r2SCAN+rVV10 run on α-cristobalite SiO2(101) surface with 4.9 single silanol groups per nm², surface O atom (bonded to H and Si, and to Zr of the adsorbate; 0.1 Å above the adsorbate-free surface's top heavy atom) beside the adsorbed product of the step O-H* + Zr(NMe2)4 → O-Zr(NMe2)3* + HNMe2, coverage 0.61 × 10¹⁴ cm⁻² (remark: the product may have lower forms) finished: bond distance R(O–H) = 0.97 angstrom, bond distance R(O–Si) = 1.65 angstrom, length of the O-Zr bond to the adsorbed species = 2.57 angstrom
r2SCAN+rVV10 run on (0001)-oriented α-Al2O3 with its surface hydroxylated to 15.3 bridging OH per nm², surface O atom (bonded to H and 2 Al, and to Zn of the adsorbate; donating 2 H bonds to O; level with the adsorbate-free surface's top heavy atom) beside intact adsorbed ZnMe2, coverage 0.73 × 10¹⁴ cm⁻² finished: bond distance R(O–H) = 0.98 angstrom, shortest O–Al bond length = 1.85 angstrom, longest O–Al bond length = 2.00 angstrom, length of the O-Zn bond to the adsorbed species = 2.17 angstrom, H···O length of the shortest donated hydrogen bond = 2.06 angstrom